crystal & symmetry & case & theory & remark & volume [Å³/atom] \\
\hline
CdAu2Sn & #216 & - & DFT-PBEsol & doubtful & 20 \\
ordered GeHf0.5Zr0.5O3 & #123 & at 10 gigapascals & DFT-PBEsol & - & 13 \\
Li6CS & #187 & - & AM05 & - & 12 \\
kochkarite (PbBi4Te7) & - & ε_biax = -0.75% in the (0001) plane & PET-OMAD-S+D3(BJ) (machine-learned potential) & - & 31 \\
Sr4Bi2O & I4/mmm & - & SevenNet-0 (machine-learned potential) & - & 32 \\
YGdO3 & #156 & ε_[1-100] = +2%, uniaxial & DFT-PBEsol & - & 14 \\
Al2NP & #156 & - & DFT-r2SCAN & - & 15 \\
GaAl2BN4 & #1 & - & DFT-PBE & doubtful: the cells may differ in a second way, such as a distortion that only some of them made, so their differences needn't come from the stated change & 10 \\